Calculated properties

formula, system, functional, remark, zinc-67 quadrupolar coupling C_Q [MHz], EFG asymmetry parameter η
low-density amorphous structure of InGaZnO4 at 5.53 grams per cubic centimetre, "Zn atom (bonded to 5 O; to 4 O without the defect; 3.19 Å from the defect) at an O vacancy holding two H (charge 0; as two H on metals; the missing O was bonded to 1 In, 1 Ga and 1 Zn; nearest metals Zn at 2.6 Å, In at 2.6 Å, Ga at 2.7 Å, Zn at 2.9 Å and Zn at 3.2 Å)", DFT-r2SCAN, such values missed their lab check; a learned potential made the glass, 12.9, 0.84